DFT results

1. Mg3CdS3Se in Amm2: PET-MAD-S 1.6 (machine-learned potential) (remark: without LO-TO splitting) highest Γ-point phonon frequency 335 1/cm
2. ZnSiO3 in C2/m: DFT (LDA) wavenumber of the lowest-lying optical phonon at the Brillouin zone centre (negative if imaginary) 47.76 1/cm
3. TaNbRu6 in P4/mmm: DFT-PBEsol cell volume per atom 14 Å³/atom
4. ScGaSb2 in P3m1: DFT-PBEsol (remark: doubtful) average electronic part of the relative permittivity 15.96, mean long-wavelength refractive index 3.995
5. CdZn5O6 in P3m1: DFT-PBEsol compression modulus 135 GPa
6. LaAuTi2O6 in P4/mmm: DFT-PBE Voigt–Reuss–Hill shear modulus 62.12 GPa, E_Hill 167.6 GPa, C11 307.1 GPa, C12 100.4 GPa, C13 142.1 GPa
7. CuAu-ordered Ga2AsP in P-4m2, -1.5% biaxial strain in the (001) plane: PET-OMat-S+D3(BJ) (machine-learned potential) cell volume per atom 21 Å³/atom
8. θ-TaN in P-6m2: DFT-PBE wavenumber of the lowest-lying optical phonon at the Brillouin zone centre (negative if imaginary) 511.5 1/cm
9. ZrHfMo4N6 in P-3m1, -2% uniaxial strain along [0001]: DFT-PBEsol cell volume per atom 10 Å³/atom
10. Ga5AlP3As3 in Pm, +3.6% biaxial strain in the (010) plane, other dimensions held: DFT-PBE E_strained − E_unstrained 27.56 meV/atom, average in-plane stress (σxx + σyy)/2 (tensile > 0) 5.248 GPa
11. CoRuGeSi in P4mm: LAK density of states within about 0.2 eV of the Fermi energy 0.532 states/eV per atom, mean Fermi velocity ⟨vF⟩ 2.925 10⁵ m/s
12. SrCaTi2O6 in Cmmm, -1% biaxial strain in the (001) plane: rigid-ion Morse (force field) E_strained − E_unstrained 1.970 meV/atom, average in-plane stress (σxx + σyy)/2 (tensile > 0) -2.700 GPa
13. Nb2GeC in P3m1: SevenNet-l3i5 (machine-learned potential) enthalpy of formation 0.0 eV atom⁻¹
14. RbAgCl2 in P-3m1: DFT-PBE cell volume per atom 28 Å³/atom
15. SbB3N4 in Pmm2: PBE+D3(BJ) volumetric mass density 3.325 g cm⁻³, average nearest-neighbor distance ⟨dNN⟩ 1.482 Å, lattice parameter along the a axis 2.636 Å, length of lattice vector b 6.469 Å, cell length c 6.156 Å, mean distance d_avg of the 3 nearest atoms from the Sb site 2.240 Å
16. CaPbZr2O6 in P4mm: DFT-PBEsol ΔE relative to P4/mmm -51.17 meV/atom